Computed values

Compound & Case & Method & Remark & Overall reaction energy per removed atom [eV] \\
\hline
fluorinated α-Al₂O₃(0001) with 10.2 F/nm² & reaction Al* + 3 F* + NH3(g) → Al vacancy + AlF3(NH3)(g) at a top Al atom (originally bonded to 3 F and 3 O), surface: rebuilt, cell area: 1.37 nm² & r2SCAN+rVV10 & not checked against measurements; the starting site has a lower form; the surface has many rebuilt forms, and lower ones may exist & 2.85 \\